We ran DFT-r2SCAN on Cl on O's site next to Zn on Ga's site in β-Ga2O3 (space group C2/m) (charge 0, on the O site with 3 Ga at 1.84 to 1.94 Å and the Ga site with 4 O at 1.84 to 1.87 Å) (remark: such values missed their lab check) and found that its ΔEB(O 1s) relative to the perfect crystal (initial state, mean of 3 atoms 3.9 Å from the defect centre, 2nd highest value among 3 kinds of site there) is 0.06 eV and its initial-state O 1s BE shift vs. pristine bulk (one atom at 3.9 Å from the defect center, highest-valued of 3 distinct environments there) is 0.10 eV. When O vacancy with added F near the amorphous HfO2/amorphous Al2O3 interface (5.0 Å deep in a-Al2O3, measured from interface 1) is calculated with DFT-HSE06 (remark: one site in one model; not checked against measurements), the binding energy with respect to atomic F (positive = exothermic binding) at EF = EC of amorphous HfO2 is 4.51 eV. We ran rev-vdW-DF2//r2SCAN+rVV10 on the reaction Ga(NMe2)3* → Ga(NMe2)3(g) at the added Ga atom (originally bonded to 6 F) on GaF3(01-12) with one added GaF3 unit (2.01 nm² cell) (remark: not checked against measurements) and found that its etch product desorption energy is 3.49 eV. We ran r2SCAN ΔSCF on r2SCAN+rVV10 geometries on a Zr atom (in Cl2Zr; bonded to 2 Cl, and to 2 O of the surface) of the adsorbed product of the step O-H* + O-ZrCl3* → (O)2ZrCl2* + HCl (earlier: ZrCl4 binds at O-H and loses Cl as HCl) on α-cristobalite SiO2(101) with 4.9 Q³ silanols/nm² (coverage = 0.61/nm2) (remark: its lab check passed, but had no case like this; its calibration, in a metal, may not carry over; the product may have lower forms; less sure for a transition metal in a compound) and found that its Zr 3d5/2 core-level binding energy (CLBE, from the surface's pre-adsorption vacuum level, aligned to one measured peak) is 188.51 eV. When Sc on Hf's site next to Y on Zr's site in HfZrO4 (space group Pc) (polar orthorhombic phase, Hf and Zr in alternate (001) planes, charge -1, spin 1/2, about C1 symmetry, nucleus: Sc with 7 O at 2.11 to 2.33 Å, part of the defect, 2.12 Å from the atom with the most spin) is calculated with DFT-HSE06 (remark: this charge is never the stable one), the spin-up minus spin-down electron count in the atom's Voronoi cell is -0.010 electrons, the s-orbital spin population in the atom's PAW sphere is -0.002 electrons, the local p-channel spin population (PAW-sphere projection) is -0.003 electrons and the integrated d spin density inside the atomic PAW sphere is -0.010 electrons. When initially clean Si(100)-p(2×2) with buckled dimers after adsorption of 5.1 HCl molecules per nm² (1.18 nm^2 surface supercell) is calculated with r2SCAN+rVV10 (remark: a rebuilt layer, which a real surface needn't reach; from a provisional projection), the pre-modification mean ICOHP of the Si-Si back bonds that survive, at surface Si that becomes bonded to 1 added H is -5.51 eV and the ⟨ICOHP⟩ of intact Si–Si backbonds, after modification, surface Si with 1 added H is -5.42 eV. We ran r2SCAN+rVV10 on a free-standing (001) slab of tetragonal (P42/nmc) ZrO2 with 6 cation layers (indexed with a = 3.6 Å, b = 3.6 Å, c = 5.2 Å, (2×1) surface cell, unpassivated) (remark: not checked against measurements; it may have no barrier to the lower form; only metastable) and found that its surface energy (mean of both faces) is 1.65 J/m2, its energy above the bulk monoclinic (P21/c) polymorph is 503.9 meV per cation, its ΔE above the lowest-energy configuration found for the same film is 5 meV per cation and its abs. face-to-face vacuum-level offset is 0.00 eV. When the reaction Mo((CH3)3CN)2Cl2* → Mo(CH3C(CH2)(CH3)N)((CH3)3CN)Cl2* + H* on Mo(110) precovered with 5.7 CH3 per nm² (cell cross-section 1.75 nm^2) is calculated with rev-vdW-DF2 (remark: this method missed its lab check on clean surfaces' barriers), the transition-state energy referenced to the vapour-phase reactant is -1.58 eV and the ETS(covered) − ETS(clean), both relative to the gas phase is 3.25 eV. We ran RPBE on r2SCAN geometries on Nb migration by the interstitial mechanism in TiSi2 (space group Cmcm) (axes a < c < b) (remark: not checked against measurements) and found that its Em in the (010) plane is 1.89 eV, its migration energy for three-dimensional diffusion is 3.06 eV, its solution energy at the highest saddle point, relative to bulk Nb is 5.92 eV, its energy of the true interstitial relative to the lowest-energy configuration, in which it occupies a host site is 0.70 eV and its direct interstitial hopping barrier (no intermediate substitutional configuration) is 2.29 eV. When an O atom (in O3Ru; bonded to Ru) of reacted RuO4 (split into O2Ru (on Ge and Si), O (on Ge and Si) and O (on Si)) on Si0.5Ge0.5(100)-(2×1) slab whose dimer atoms each carry one Cl (coverage = 0.82/nm2) is calculated with HSE06 ΔSCF on r2SCAN+rVV10 geometries (remark: its lab check passed, but had no case like this; one random arrangement of the alloy; other products may be lower; less sure, as electrons probably drifted into a level that the hole pulls down), the O 1s core-level binding energy (CLBE, from the surface's pre-adsorption vacuum level, aligned to one measured peak) is 536.09 eV. When randomly placed Sb atoms on Cu sites in Cu (space group Fm-3m) (2.9 per 100 lattice sites, atoms at rest, averaged over directions) is calculated with PBEsol + Kubo-Greenwood, the residual (zero-temperature) resistivity is 11.0 μΩ·cm and the residual resistivity per unit defect concentration is 3.8 μΩ cm per % of sites. When palladium replacing aluminum (Pd_Al) in corundum (Al2O3) (charge -2, spin 1/2, about C1 symmetry, nucleus: O with 3 Al at 1.77 to 1.88 Å and 1 Pd at 2.43 Å, 2.43 Å from the atom with the most spin) is calculated with DFT-HSE06, the principal component of A(¹⁷O) with the smallest absolute value is -1.26 MHz, the ¹⁷O principal hyperfine coupling constant (middle by magnitude) is -1.40 MHz, the ¹⁷O HFC principal value Aii (greatest in magnitude) is -7.04 MHz and the core-polarization contribution to the ¹⁷O isotropic hyperfine coupling constant is 1.08 MHz. We ran r2SCAN on r2SCAN+rVV10 geometries on intact adsorbed HCHO on non-crystalline HfO2 carrying 6.7 OH per nm² of surface (coverage = 0.84/nm2) (remark: one small patch, and a learned potential made the glass; at best metastable, as a reacted form is lower; a bond of the surface opens) and found that its ΔE_vac (adsorbate-covered minus adsorbate-free surface) is -0.39 eV. When the uncharged aqueous species [Ca(C6H6O7)(H2O)5] (dodecahedral, singlet, ligand bound by 1 alcohol OH and 2 carboxyl O, protonated at carboxyl O and coordinated alcohol O; ligand, in any protonation state: citrate) is calculated with B3LYP-D4/C-PCM with no outer waters, the shortest Ca–ligand bond distance among the carboxyl O donors is 2.366 Å, the Ca–O(ligand carboxyl) bond length (max.) is 2.421 Å, the Ca–OH_alcohol distance to the ligand is 2.523 Å, the distance from Ca to the nearest coordinated water oxygen is 2.424 Å and the longest Ca–O(aqua) distance is 2.559 Å. When the reaction Ga(C2H5)3(g) → Ga(C2H5)2* + C2H5* (dissociative adsorption; Ga(C2H5)2 goes to the P atom and C2H5 to the In atom) at two bonded surface atoms (bare In and bare P) on clean InP(110) surface (slab area 1.47 nm² per cell) is calculated with r2SCAN+rVV10 (remark: not checked against measurements), the adsorption energy prior to reaction (negative values indicate binding) is -1.56 eV and the ΔE_rxn (separated reactants → product) is -1.52 eV. We ran LAK on r2SCAN geometries on an O atom (bonded to 2 In and 1 Zn; 2.88 Å from the defect) at an O vacancy holding one H (charge +1; as H on metal; the missing O was bonded to 2 In and 1 Ga; nearest metals Ga at 1.7 Å, In at 2.2 Å, In at 2.3 Å, Ga at 3.0 Å and Zn at 3.1 Å) in InGaZnO4 in a low-density amorphous state at 4.75 g/cm³ (remark: such values missed their lab check; a learned potential made the glass) and found that its nuclear quadrupole coupling constant C_Q of ¹⁷O is 4.77 MHz. We ran ωB97M-V//ωB97X-D3(BJ) on the post-reaction complex for the gas-phase ligand metathesis WOF4 + SiH2I2 → WOF3I + SiH2FI (singlet state) (remark: not checked against measurements) and found that its enthalpy change from the free reactants at 298 K is -46.9 kJ mol⁻¹. When an antiparallel-oriented AlSe-on-HfSe2 heterobilayer (GaSe-type AlSe), AbC-BaaB (site letters run upward, cations lowercase and anions uppercase, layers constrained to equal in-plane lattice constants) is calculated with r2SCAN+rVV10 (remark: not checked against measurements), the energy relative to AbC AccA stacking is 11.44 meV per unit cell, the interlayer distance between facing atomic planes is 3.306 Å, the electrostatic potential difference (vacuum above minus vacuum below) is 8.6 mV, the rigid-layer shear (C) mode frequency is 11.6 cm⁻¹, the interlayer breathing mode of rigid layers is 27.6 cm⁻¹ and the electron transfer from the bottom layer to the top layer is -0.07 ×10¹² cm⁻². When Si(OEt)4 adsorbed on bare In0.5Ga0.5As(110) (coverage 0.51 per nm², intact) is calculated with rev-vdW-DF2//r2SCAN+rVV10 (remark: the same calculation in r2SCAN+rVV10 missed its lab check; the alloy is an ordered stand-in), the adsorption energy (negative if bound) is -1.09 eV. When a surface Ge atom (bonded to 3 Ge, and to N of the adsorbate; 0.3 Å below the adsorbate-free surface's top heavy atom) beside the adsorbed product of the step SiH3(NiPr2) → SiH3* + NiPr2* on clean Ge(100)-p(2×2) surface with asymmetric dimers (coverage = 0.78/nm2) is calculated with r2SCAN on r2SCAN+rVV10 geometries (remark: the product may have lower forms), the Q_Bader of Ge (ground state) is 0.60 e and the Ge Bader charge (core-hole state, incl. hole charge) is 0.35 e. We ran r2SCAN+rVV10 on the band of the C-H stretch of CH3 bonded to N (mixed with the antisymmetric C-H stretch of CH3 bonded to N; the 2nd highest in wavenumber of 4 such; 2 modes per cell) at the reacting site after the step Hf(NMe2)4 → Hf(NMe2)3* + NMe2* on Ru(0001), with a quarter layer of O in hcp hollows (2×2) (1.0 nm² cell) (remark: such values missed their lab check in r2SCAN+rVV10; the product may have lower forms) and found that its lowest harmonic frequency in the band is 2948 cm⁻¹ and its harmonic frequency ω of the band's highest-frequency mode is 2955 cm⁻¹. When an antiparallel bilayer of GaSe-type AlS on HfS2 midway between AbC AccA and AbC BaaB stacking (sites lettered from the bottom, anions in capitals, strained to a common lattice) is calculated with rev-vdW-DF2 (remark: not checked against measurements), the energy relative to AbC AccA stacking is 18.26 meV per unit cell, the interlayer distance between facing atomic planes is 3.177 Å and the electrostatic potential difference (vacuum above minus vacuum below) is 56.0 mV. When iron replacing gallium complexed with calcium replacing gallium (Fe_Ga–Ca_Ga) in wurtzite GaN (-1 charge state, S = 5/2, symmetry close to Cs) is calculated with r2SCAN on HSE06 geometries, the sum of Ca atomic spin populations is 0.01 electrons, the sum of Fe atomic spin populations is 3.95 electrons, the sum of Ga atomic spin populations is 0.13 electrons and the sum of N atomic spin populations is 0.91 electrons. We ran harmonic transition-state theory on RPBE//rev-vdW-DF2 on decomposition of adsorbed HCOOH to adsorbed HCO and adsorbed OH on Ir(211) with 12.8 preadsorbed F atoms per nm² (cell cross-section 1.09 nm^2) (remark: the barrier may be too high, as the path starts above the reactants' lowest state; the layer rearranges into a higher form than its reference, and a lower one may exist) and found that its log10 of the forward rate constant in s⁻¹ at 200 °C is -15.5, its log10 of the forward rate constant in s⁻¹ at 300 °C is -10.7, its log10 of the forward rate constant in s⁻¹ at 400 °C is -7.3 and its base-10 logarithm of the reaction probability per incident gas molecule at 300 °C, if not blocked by the layer is -26.5. We ran ωB97X-D3(BJ) on gaseous MoCl(NCMe)2 (name: bis(acetonitrile)chloromolybdenum) and found that its Mo–N distance (center to ligand) is 1.974 Å, its θ(Cl–Mo–N) is 121 ° and its θ_N-Mo-N is 115 °. When IrAl3 intermetallic (space group P63/mmc) (Na3As structure, under uniaxial tensile stress along [2-1-10]) is calculated with RPBE (remark: past the first instability in r2SCAN), the σ_true at 20% tensile strain is 18.3 GPa, the σ_true at 22.5% tensile strain is 18.5 GPa, the σ_true at 25% tensile strain is 18.6 GPa, the σ_true at 27.5% tensile strain is 18.5 GPa, the σ_true at 30% tensile strain is 18.2 GPa and the σ_true at 32.5% tensile strain is 17.9 GPa. We ran r2SCAN+rVV10 with HSE06 band edges on Na on Mg's site in Mg3CdTe4 (space group P-43m) (an ordered alloy, with the pure elements as reservoirs) (remark: not checked against measurements) and found that its formation energy with the Fermi level at midgap is 0.88 eV and its defect charge state q (EF at midgap) is -1 e. When an O atom (bonded to 3 In and 1 Ga; 3.40 Å from the defect) at interstitial H (charge +1; as a hydroxyl; nearest metals Ga at 2.4 Å, In at 2.6 Å, Ga at 2.9 Å, In at 2.9 Å and In at 3.1 Å) in amorphous In-Ga mixed oxide with a molar In-to-Ga ratio of 2:1 is calculated with DFT-r2SCAN (remark: such values missed their lab check; a learned potential made the glass), the nuclear quadrupole coupling constant C_Q of ¹⁷O is -0.85 MHz and the asymmetry ηQ of the quadrupole coupling tensor is 0.22. When Zn on La's site in hexagonal La2O3 (space group P-3m1) (charge -2, spin 1/2, about Cs symmetry, nucleus: La with 7 O at 2.34 to 2.76 Å, 6.16 Å from the atom with the most spin) is calculated with DFT-HSE06 (remark: this charge is never the stable one), the spin-up minus spin-down electron count in the atom's Voronoi cell is 0.003 electrons, the integrated d spin density inside the atomic PAW sphere is 0.001 electrons and the f-electron spin density integrated over the atomic PAW sphere is 0.001 electrons. When a C atom (in C2H5; bonded to 2 H and C, and to Ti of the surface) of the adsorbed product of the step AlEt3 → AlEt2* + Et* on bare TiN(100) surface (coverage = 0.86/nm2) is calculated with r2SCAN on r2SCAN+rVV10 geometries (remark: the product may have lower forms), the Q_Bader of C (ground state) is -0.31 e, the C Bader charge (core-hole state, incl. hole charge) is -1.12 e and the adsorbate's uptake of Bader electrons in response to core ionisation (overstates the charge transfer) is 0.56. We ran transition-state theory with Eckart tunneling on r2SCAN-D4//ωB97X-D3(BJ) on the gas-phase proton-transfer reaction Ir(OH)2F4 + H2O → Ir(OH)3F3 + HF (remark: the same calculation in ωB97M-V missed its lab check on rates; strong spin-orbit coupling is left out) and found that its log10 k at 100 °C (high-pressure limit, k in cm³ molecule⁻¹ s⁻¹) is -36.2, its log10 k at 200 °C (high-pressure limit, k in cm³ molecule⁻¹ s⁻¹) is -31.2, its log10 k at 300 °C (high-pressure limit, k in cm³ molecule⁻¹ s⁻¹) is -27.9 and its log10 k at 400 °C (high-pressure limit, k in cm³ molecule⁻¹ s⁻¹) is -25.6. When the nearest metal to an H on metal at an O vacancy holding one H (charge -1; with two electrons trapped on metals) in amorphous In-Ga-Zn oxide (In:Ga:Zn = 5:1:6) is calculated with LAK ΔSCF on r2SCAN geometries (remark: not checked against measurements; a learned potential made the glass; without the cell's charged background, about 0.2 eV higher per unit of positive charge; most sites may ionize in a larger cell; some sites include a lasting rearrangement of the glass; most sites are probably less stable than at charge +1), the average In 3d chemical shift at 8 indium sites from the mean indium binding energy in the defect-free film is -0.11 eV, the In 3d XPS binding-energy shift from the element's average in the defect-free film (lowest of 8 sites occupied by In) is -0.53 eV and the ΔBE(In 3d) relative to the In mean in the defect-free film (max of 8 In sites) is 0.24 eV.